[PBEsol on r2SCAN geometries] hexagonal MoC (P-6m2, no. 187), vacancy-assisted Ni migration, substitutional on the C site, paired with V_C (remark: not checked against measurements; activation energies built on it missed their lab check): migration barrier (within the (001) plane) = 1.83 eV, upper bound on the migration barrier (in all three dimensions) = 4.16 eV, top of the highest hop in which the guest moves (above the lowest guest-vacancy pair) = 0.25 eV
[RPBE on r2SCAN geometries] hexagonal Ti2AlN (P6_3/mmc, no. 194), vacancy-assisted Bi migration, substitutional on the Al site, paired with V_Al (remark: not checked against measurements; activation energies built on it missed their lab check): migration barrier (within the (001) plane) = 0.75 eV, top of the highest hop in which the guest moves (above the lowest guest-vacancy pair) = 0.45 eV
[RPBE] diffusion of the pair of substitutional B and a vacancy on Si sites in bulk fluorite CoSi2 (remark: not checked against measurements): migration barrier = 1.35 eV
[RPBE on r2SCAN geometries] cubic NiSi2 (Fm-3m, no. 225), interstitial Sb diffusion (remark: not checked against measurements): migration barrier (in all three dimensions) = 1.47 eV, solution energy at the highest saddle (against bulk Sb) = 6.68 eV
[GGA-PBEsol] diffusion of the pair of substitutional Ni and a vacancy on Al sites along the (112)[1-10] symmetric tilt grain boundary in θ-CuAl2 (remark: not checked against measurements; the defect's lowest form includes an antisite, and might come apart; a path might leave an antisite behind; a lower path may exist): migration barrier (along [1-10]) = 1.58 eV, migration barrier (along [11-1]) = 1.58 eV, migration barrier in the easiest direction minus the bulk's = 0.75 eV, migration barrier in the easiest direction minus the bulk's, plus the segregation energy = -1.57 eV
[GGA-PBEsol] diffusion of the interstitial F in bulk C11b WSi2 (remark: not checked against measurements): migration barrier = 0.30 eV
[optB86b-vdW on r2SCAN geometries] hexagonal Ta5N6 (P6_3/mcm, no. 193), interstitial Co diffusion (remark: not checked against measurements; a lower path may be missing; may be a little too low, as the path may rely on the cell's periodic images): migration barrier (within the (001) plane) = 3.50 eV, upper bound on the migration barrier (in all three dimensions) = 6.34 eV, solution energy at the highest saddle (against bulk Co) = 6.12 eV
[HSE06] cubic BAs (F-43m, no. 216), interstitial Hf diffusion, path: the lowest for long-range travel, charge 0 (remark: not checked against measurements): migration barrier = 2.27 eV, migration volume (positive if pressure raises the barrier) = 7.2 Å³, slope of the migration barrier with tensile biaxial strain in the (001) plane (minimum over orientations) = -162 meV/%, slope of the migration barrier with tensile biaxial strain in the (001) plane (maximum over orientations) = 3 meV/%, slope of the migration barrier with tensile strain under uniaxial stress along [110] (minimum over orientations) = -139 meV/%, slope of the migration barrier with tensile strain under uniaxial stress along [110] (maximum over orientations) = 36 meV/%
[RPBE] diffusion of the pair of substitutional Ru and a vacancy on Ti sites along the (011) twin boundary in C54 TiSi2, a shortest, c longest (remark: not checked against measurements): migration barrier (along [01-1]) = 3.79 eV
[RPBE on r2SCAN geometries] orthorhombic MoN (Pnma, no. 62), vacancy-assisted Hf migration, on the Mo site, paired with a V_Mo, axes b < c < a (remark: not checked against measurements; the perfect host can distort, which makes this less sure; a structure wasn't relaxed in its final electronic state; activation energies built on it missed their lab check): migration barrier (along [010]) = 2.94 eV, upper bound on the migration barrier (within the (100) plane) = 3.13 eV, upper bound on the migration barrier (in all three dimensions) = 3.16 eV, top of the highest hop in which the guest moves (above the lowest guest-vacancy pair) = 2.84 eV
[PBEsol on r2SCAN geometries] ZrSi2 (Cmcm), Zr migration by the vacancy mechanism, self-diffusion, axes c < a < b (remark: not checked against measurements; a lower path may be missing; activation energies built on it missed their lab check): migration barrier (within the (010) plane) = 5.48 eV, upper bound on the migration barrier (in all three dimensions) = 5.48 eV
[optB86b-vdW on r2SCAN geometries] NbSi2 (P6222), Ta migration by the interstitial mechanism (remark: not checked against measurements): migration barrier (along [001]) = 0.86 eV, migration barrier (in all three dimensions) = 1.10 eV, solution energy at the highest saddle (against bulk Ta) = 5.47 eV, energy of the true interstitial above the lowest form, where it takes a host atom's site = 0.09 eV, migration barrier as a true interstitial, never resting on a host atom's site = 0.77 eV
[r²SCAN] Ni2Si (Pnma), Ge migration by the interstitial mechanism, axes b < a < c (remark: not checked against measurements): migration barrier (along [010]) = 1.14 eV, migration barrier (in all three dimensions) = 1.37 eV, solution energy at the highest saddle (against bulk Ge) = 5.44 eV, energy of the true interstitial above the lowest form, where it takes a host atom's site = 0.44 eV, migration barrier as a true interstitial, never resting on a host atom's site = 0.70 eV
[GGA-PBEsol] cubic Sc2O3 (Ia-3), Ga migration by the vacancy mechanism, path: the lowest for long-range travel, on Sc's site, paired with a vacancy of Sc, charge -3 (remark: not checked against measurements): migration barrier = 2.13 eV
[HSE06] monoclinic ZrO2 (P2_1/c, no. 14), interstitial Ta diffusion, path: the lowest for long-range travel along one line, charge +2 (remark: not checked against measurements): migration barrier = 2.73 eV
[r²SCAN] tetragonal ZrSiO4 (I4_1/amd, no. 141), interstitial N diffusion, path: the lowest for long-range travel, charge +3 (remark: not checked against measurements): migration barrier = 2.48 eV, migration volume (positive if pressure raises the barrier) = 2.0 Å³, slope of the migration barrier with tensile biaxial strain in the (001) plane = 18 meV/%, slope of the migration barrier with tensile strain under uniaxial stress along [100] (minimum over orientations) = -32 meV/%, slope of the migration barrier with tensile strain under uniaxial stress along [100] (maximum over orientations) = 48 meV/%
[RPBE on r2SCAN geometries] RuTi (Pm-3m), Cd migration by the vacancy mechanism, on Ti's site, paired with a vacancy of Ti (remark: not checked against measurements; an upper bound; activation energies built on it missed their lab check): migration barrier (in all three dimensions) = 2.35 eV, top of the highest hop in which the guest moves (above the lowest guest-vacancy pair) = 2.03 eV
[PBEsol on r2SCAN geometries] MoSi2 (I4/mmm), In migration by the vacancy mechanism, on Si's site, paired with a vacancy of Si (remark: not checked against measurements; activation energies built on it missed their lab check): migration barrier (within the (001) plane) = 0.84 eV, upper bound on the migration barrier (in all three dimensions) = 1.69 eV, top of the highest hop in which the guest moves (above the lowest guest-vacancy pair) = 0.43 eV
[r²SCAN] cubic IrAl (Pm-3m, no. 221), vacancy-assisted Ge migration, substitutional on the Ir site, paired with V_Ir (remark: not checked against measurements; the ideal crystal is unstable in this method; an upper bound; activation energies built on it missed their lab check): migration barrier (in all three dimensions) = 4.64 eV, top of the highest hop in which the guest moves (above the lowest guest-vacancy pair) = 1.10 eV
[RPBE] cubic Ni (Fm-3m, no. 225), diffusion of Ni-site Co via Ni vacancies, path: the lowest for long-range travel: migration barrier = 1.08 eV
[PBEsol on r2SCAN geometries] RuAl (Pm-3m), Re migration by the vacancy mechanism, on Al's site, paired with a vacancy of Al (remark: not checked against measurements; activation energies built on it missed their lab check): migration barrier (in all three dimensions) = 4.75 eV, top of the highest hop in which the guest moves (above the lowest guest-vacancy pair) = 4.75 eV
[r²SCAN] hexagonal Ti3SiC2 (P6_3/mmc, no. 194), vacancy-assisted Cr migration, substitutional on the Si site, paired with V_Si (remark: not checked against measurements; activation energies built on it missed their lab check): migration barrier (within the (001) plane) = 0.79 eV, top of the highest hop in which the guest moves (above the lowest guest-vacancy pair) = 0.79 eV
[r²SCAN] face-centered cubic Au, diffusion of Au-site In via Au vacancies, path: the lowest for long-range travel: migration barrier = 0.49 eV
[RPBE] adsorbed Si atom on Si-terminated PdSi(001) (MnP structure), non-reconstructed surface, lowest-γ termination (remark: the same calculation in r2SCAN missed its lab check on pure metals' adatoms; its lowest form is Si vacancy plus 2 × Si adatom; a lower path may exist; a lower form of the defect may exist; may depend on the cell's size; this ideal face wouldn't be stable in equilibrium): migration barrier (along [010]) = 1.07 eV, migration barrier counted from the lowest metastable state on its path (along [010]) = 0.62 eV, saddle-point energy relative to the unreconstructed defect (along [010]) = 0.89 eV, migration barrier (across [010]) = 1.17 eV, migration barrier counted from the lowest metastable state on its path (across [010]) = 1.17 eV, saddle-point energy relative to the unreconstructed defect (across [010]) = 1.00 eV